Formula  Space group  Case  Method  Surface energy γ [J m⁻²]
Pt<sub>4</sub>Cu<sub>5</sub> (001) surface  #139  7.6 Å film  MEAM (force field)  1.9